DFT results

Task: estimate the DD-PBE0 on HSE06 geometries result for a silver interstitial in α-Al2O3 [R-3c] (charge +2, spin 1/2, about Ci symmetry, nucleus: Ag with 6 O at 2.07 to 2.18 Å and 2 Al at 2.30 Å, part of the defect and with the most spin).
Answer: net spin on the atom (in its Voronoi cell) 0.483 electrons

Task: estimate the r2SCAN result for a Ga atom (bonded to 5 O; 3.42 Å from the defect) at interstitial H (charge -1; as H on metal; nearest metals In at 1.8 Å, In at 3.0 Å, Ga at 3.1 Å, Ga at 3.2 Å and Ga at 3.2 Å) in a-InGaZnO (In:Ga:Zn = 1:4:1) (remark: not checked against measurements; a learned potential made the glass; usually not the lowest form at this charge; includes a lasting rearrangement of the glass; without the cell's charged background, about 0.2 eV higher per unit of positive charge; with the core hole its sign may differ).
Answer: initial-state Ga 1s binding-energy shift (relative to its element's mean in the defect-free film) -0.10 eV and initial-state Ga 1s binding-energy shift (relative to the same atom without the defect) -0.07 eV